{"formula": "zinc silicon nitride (ZnSiN₂)", "sg": "R3m, rhombohedral", "case": "(112̄0) surface, 9.3 Å thin film", "xc": "DFT (PBE)", "computed E_gap [eV]": 1.1}
{"formula": "zinc-blende BeSe", "sg": "F-43m", "xc": "LAK", "V/N [Å³/atom]": 18}
{"formula": "CdBe₄Se₅", "sg": "I4̄m2, tetragonal", "case": "(100) surface, 7.4 Å thin film", "xc": "DFT (PBEsol)", "E_vac − E_VBM [eV]": 5.2}
{"formula": "sodium metaantimonite (NaSbO₂)", "sg": "C2/c, monoclinic", "xc": "HSE06@PBE", "computed E_gap [eV]": 2.3}